| Compound | Space group | Case | Theory | Frequency below which heat is carried (50%) [cm-1] | Frequency below which heat is carried (90%) [cm-1] |
|---|---|---|---|---|---|
| Sr$_{3}$TbRhO$_{6}$ | #167 | T = 600 K | r²SCAN | 66 | 178 |